First-principles data

GeSi2O6 (space group #5), Ga replacing Si (Ga_{Si}), with 12.5% gallium
functional: DFT (r2SCAN)
lattice constant a: 8.689 Å
lattice constant b: 4.947 Å
lattice constant c: 5.505 Å
mean distance from the doped site to its 4 nearest neighbours: 1.815 Å
change in volume per atom: 1.815 %